Computed values

ordered Sc0.125Al0.875N (space group Cm), chromium interstitial, ordered alloy; HSE06; distance from the Cr atom to its nearest neighbour, N (charge +3): 1.89 Å; distance from the Cr atom to its nearest neighbour, N (charge +2): 1.98 Å; distance from the Cr atom to its nearest neighbour, N (charge +1): 2.04 Å; distance from the Cr atom to its nearest neighbour, N (charge 0): 2.13 Å; distance from the Cr atom to its nearest neighbour, N (charge -1): 1.96 Å